When MnVCS (P3m1, No. 156) is calculated with DFT (PBEsol), the density of states within about 0.2 eV of the Fermi level is 0.688 states/eV per atom, the spin polarisation near the Fermi level is 17.80 % and the largest spin moment on one atom is 2.000 μB.

We ran DFT-LDA on Ti2W3Cu (C2, No. 5) (at a pressure of 6 GPa) and found that its density of states within about 0.2 eV of the Fermi level is 1.002 states/eV per atom.

We ran DFT (PBEsol) on C11b molybdenum digermanide and found that its density of states within about 0.2 eV of the Fermi level is 0.232 states/eV per atom and its mean Fermi velocity is 3.917 10⁵ m/s.

When CrMoO6 (P4/mmm, No. 123) is calculated with LAK, the density of states within about 0.2 eV of the Fermi level is 0.412 states/eV per atom.